{"formula": "Hf2Zn", "sg": "I4/mmm", "xc": "DFT (LDA)", "remark": "without LO-TO splitting", "maximum zone-center phonon frequency (no LO-TO splitting) [cm-1]": 171}
{"formula": "Sn3Zr3N8", "sg": "R3, rhombohedral", "xc": "WC", "remark": "doubtful: it includes the strain energy of another functional's geometry", "ΔHf [eV/atom]": -0.58}
{"formula": "MgBa3P2O", "sg": "P4/mmm, tetragonal", "xc": "DFT (r2SCAN)", "remark": "doubtful: it includes the strain energy of another functional's geometry", "ΔHf [eV/atom]": -1.43}
{"formula": "Ta4HfC2N3", "sg": "R3m, rhombohedral", "case": "pressure: 8 GPa", "xc": "BLYP", "near-Fermi-level density of states (DOS, window half-width ≈ 0.2 eV) [states/eV per atom]": 0.286}
{"formula": "Zn2SnSiO6", "sg": "R3", "case": "+3.38% shear strain between [0001] and [1-100]", "xc": "DFT (PBE)", "total energy per atom referenced to zero strain [meV/atom]": 3.088, "shear stress [GPa]": 2.832}
{"formula": "O3-lithium chromium oxide", "xc": "DFT (PBE)", "remark": "not the ground state", "net magnetization [μ_B/atom]": 0.75}
{"formula": "Cd2NF", "sg": "P-3m1, trigonal", "xc": "DFT (r2SCAN)", "average volume per atom [Å^3/atom]": 14.7}
{"formula": "TiZn2GeO6", "sg": "R3, rhombohedral", "xc": "MACE-MPA-0+D3(BJ) (machine-learned potential)", "incompressibility [GPa]": 171}
{"formula": "PtSe2 (platinum diselenide)", "case": "two-dimensional structure", "xc": "DFT (LDA)", "VBM depth below vacuum [eV]": 5.93}
{"formula": "MoTi3Si3Ge", "sg": "Pm, monoclinic", "case": "-3% axial strain in the [100] direction", "xc": "DFT (r2SCAN)", "average volume per atom [Å^3/atom]": 14.5}
{"formula": "Sn3Si", "sg": "P-4m2, tetragonal", "case": "-0.8% axial strain in the [110] direction", "xc": "DFT (PBEsol)", "average volume per atom [Å^3/atom]": 30.6}
{"formula": "TaNbO5", "sg": "P2/m", "xc": "DFT (r2SCAN)", "remark": "doubtful: the cells may differ in a second way, such as a distortion that only some of them made, so their differences needn't come from the stated change", "computed E_gap [eV]": 2.24}